At the r2SCAN meta-GGA level, o'-phosphorus pentoxide (space group Pnma) shows a density of 2.87 g/cm³, an energy above competing phases of -250 meV/atom and a cohesive energy of 5.11 eV/atom. Experiment gives P2O5 (Pnma) a density of 2.72 g/cm³ (layer form). Experiment gives P4O10 (amorphous) a cohesive energy of 1626.8 kcal/mol, or 5.0389 eV per atom (298 K, thermochemical).

According to DFT (PBEsol), BaCu2As2 (space group P-3m1) has a density of 6.44 g/cm³ and a states at Fermi level of 0.77 per eV per atom.

At the r2SCAN meta-GGA level, Li2CoSi (space group F-43m) shows a density of 3.70 g/cm³, a cohesive energy of 3.29 eV/atom and a states at Fermi level of 0.54 per eV per atom.

At the r2SCAN meta-GGA level, BaAlSi (space group P2_13) shows a density of 3.79 g/cm³, an energy above competing phases of 98 meV/atom, a cohesive energy of 3.80 eV/atom and a states at Fermi level of 0.18 per eV per atom.

According to r2SCAN meta-GGA, ZrGa5 (space group Cmmm) has a density of 7.03 g/cm³ and a states at Fermi level of 0.405 per eV per atom.

At the r2SCAN meta-GGA level, Hf4Sn3B4 (space group R3m) shows a density of 10.73 g/cm³, an energy above competing phases of 47 meV/atom, a cohesive energy of 6.14 eV/atom and a states at Fermi level of 0.16 per eV per atom.

At the r2SCAN+rVV10 level, Ba6N3HBr2 (space group P-3m1) shows a density of 5.26 g/cm³, an energy above competing phases of 9 meV/atom and a cohesive energy of 3.99 eV/atom.

According to r2SCAN meta-GGA, Ba7Hf6TiO21 (space group R-3) has a density of 8.01 g/cm³, an energy above competing phases of 4 meV/atom and a cohesive energy of 6.95 eV/atom.

According to r2SCAN meta-GGA, NaBa2WO5(OH) (space group Cm) has a density of 6.35 g/cm³ and a cohesive energy of 5.51 eV/atom.

At the r2SCAN meta-GGA level, Y3GaC (space group Pm-3m) shows a density of 5.06 g/cm³, an energy above competing phases of 8 meV/atom, a cohesive energy of 5.17 eV/atom and a states at Fermi level of 0.07 per eV per atom.

According to r2SCAN meta-GGA, YTh2 (space group I4/mmm) has a density of 9.39 g/cm³, an energy above competing phases of 53 meV/atom, a cohesive energy of 5.28 eV/atom and a states at Fermi level of 1.13 per eV per atom.

At the r2SCAN+rVV10 level, Pb2CdO2I2 (space group C2/m) shows a density of 7.59 g/cm³, an energy above competing phases of -15 meV/atom and a cohesive energy of 3.41 eV/atom.

At the r2SCAN+rVV10 level, Cs3PtAu2 (space group P6_3/mmc) shows a density of 7.37 g/cm³, an energy above competing phases of 19 meV/atom, a cohesive energy of 2.94 eV/atom and a states at Fermi level of 0.31 per eV per atom.

At the r2SCAN+rVV10 level, K3(PF6)2I (space group R-3c) shows a density of 3.00 g/cm³, an energy above competing phases of 21 meV/atom and a cohesive energy of 4.11 eV/atom.

According to optB86b-vdW, silver tetrachloroaurate (space group C2/c) has a density of 4.98 g/cm³ and an energy above competing phases of 13 meV/atom.

According to r2SCAN+rVV10, HgTe2O5 (space group P-1) has a density of 6.97 g/cm³ and a cohesive energy of 3.41 eV/atom.